Q: What does PET-MAD-S 1.6 (machine-learned potential) give for cubic GeSe?
A: The shear modulus (VRH average) is 37.16 GPa, the Young's modulus (Voigt–Reuss–Hill average) is 91.88 GPa, the single-crystal elastic constant C11 is 154.5 GPa, the single-crystal elastic constant C12 is 9.88 GPa, the single-crystal elastic constant C44 is 22.98 GPa and the VRH Poisson's ratio is 0.236.